DFT results

1. rhombohedral MgZn4SSe4 in No. 160: LDA volume 22 Å^3/atom